Calculated properties

Formula, Space group, Case, Method, Remark, Result, measured
RbLiGeF6, P312, "(11-20) surface, 7.8 Å film", DFT (r2SCAN), -, electron affinity 3.13 eV, -
rhombohedral PtNi2Sn4(0001) surface, R-3m, t_film = 8.9 Å, r²SCAN+rVV10, -, theoretical band gap 0.00 eV, -
monoclinic Sn3Se4(001) surface, C2/m, t_film = 12.4 Å, DFT (PBEsol), -, work function 4.92 eV, -
tetragonal Cs2N3Br, P4/mbm, -, hybrid DFT (HSE06), -, formation energy -0.69 eV/atom, -
tetragonal copper cadmium germanium selenide, -, "Pd_Ge, 1-in-5 replacement", DFT-LDA, doubtful: it includes the strain energy of another functional's geometry, substitution energy 1.23 eV, -
rhombohedral Pd3AuBi6Sb2, R-3, "Zn_Au, 1-in-4 replacement", MACE-MPA-0 (machine-learned potential), -, substitution energy 0.49 eV, -
wurtzite gallium nitride, -, "Hf_Ga, 1-in-18 replacement", mBJ, -, theoretical widest gap near the Fermi level 2.990 eV; theoretical gap between filled and empty levels 0.000 eV, undoped GaN (P63mc): band gap = 3.44 eV (direct)
Ir2Co, -, "(110) film, t_film ≈ 9 Å, surface ∥ parent {100}_cubic, outermost Co → Rh", MS-PBEl, -, work function 5.34 eV, -
orthorhombic Ti2PdSiGe, Pmc2_1, -, WC, -, density of states within about 0.4 eV of the Fermi level 0.643 states/eV per atom, -
CrCoGe, Cmcm, -, N12, -, magnetic moment 0.81 μB/atom, -
rhombohedral Bi3Se4, R-3m, -, r²SCAN+D3(BJ), -, density of states within about 0.2 eV of the Fermi level 0.382 states/eV per atom, -
hexagonal Ti6CoS2(10-10) surface, P-62m, t_film = 5.8 Å, DFT (r2SCAN), -, density of states within about 0.2 eV of the Fermi level 1.226 states/eV per atom, -
Pd2Au4In3, -, "(001) film, about 8 Å thick (on the ordered crystal's own axes), with Ga for the outermost In", hybrid DFT (HSE06), -, work function 4.71 eV, -
tetragonal MgWRh6, P4/mmm, "substitutional vanadium impurity at the tungsten site, 1-in-4 replacement", DFT (r2SCAN), -, substitution energy -0.24 eV, -
hexagonal lanthana, P-3m1, "H_O (4-fold site), 1-in-27 replacement", MACE-MPA-0+D3(BJ) (machine-learned potential), -, substitution energy 4.46 eV, -
ZrMo2VS8, Imm2, "In substituting for Mo, 1 in 4", DFT (PBEsol), -, density of states within about 0.4 eV of the Fermi level 0.661 states/eV per atom; net spin moment of the cell 0.000 μB; largest spin moment on one atom 0.000 μB, -